Calculated properties

Formula  Theory  Remark  Enthalpy change at 298 K from the separated reactants to the singlet activated complex of step 1 of 2 [kJ mol⁻¹]
gas-phase reaction Ta(OH)3I2 + H2O → Ta(OH)4I + HI  PW6B95-D3(BJ)//ωB97X-D3(BJ)  the same calculation in ωB97M-V missed its lab check on activation energies  -18.4